intermetallic HfZr2Zn6 (space group #191) | r2SCAN | resistivity–mean free path product along the worst axis: 12.9 ×10⁻¹⁶ Ω m²
intermetallic BaCuZnGa2 (space group #119) | r2SCAN | nearest-neighbour bond length d(Cu–Ga): 2.56 angstrom | nearest-neighbour bond length d(Zn–Ga): 2.56 angstrom | nearest-neighbour bond length d(Ba–Cu): 3.46 angstrom
intermetallic Ca2ZnIn (space group #123) | r2SCAN | average volume per atom: 27 Å^3/atom
C6H10O (space group #19) | r2SCAN+rVV10 | number of 2p electrons per carbon atom in filled states: 2.9 | normalized first moment of the occupied C 2p projected density of states about the VBM: -4.63 eV | number of 1s electrons per hydrogen atom in filled states: 0.7 | normalized first moment of the occupied H 1s projected density of states about the VBM: -4.78 eV | number of 2p electrons per oxygen atom in filled states: 4.6 | normalized first moment of the occupied O 2p projected density of states about the VBM: -3.35 eV